According to MGGAC, Ta substituting for W (site 2 of 2) in W2Mo7Pt3 (Pm) (1 in 4) has an average DOS within approximately ±0.4 eV of the Fermi level of 0.825 states/eV per atom. According to PET-OMat-S (machine-learned potential), a (10-10)-oriented surface of Ti₃Co₂Au₃ (P-62m, no. 189) (17.6 Å thick layer) has a γ_surf of 2.08 J m-2. According to optB86b-vdW, Br_{O} (next to 1 Mg and 3 Nb) in Mg₃Nb₆O₁₁ (P-3m1, no. 164) (1 of 22 replaced) (remark: doubtful: it includes the strain energy of another functional's geometry) has a substitutional energy of 3.71 eV. According to HSE06, Ni_{Ge} in ilmenite-type zinc metagermanate (R-3, no. 148) (1 of 8 replaced) has a calculated largest spacing between adjacent energy levels near the Fermi level of 3.484 eV and a calculated E_LUMO − E_HOMO of 3.484 eV.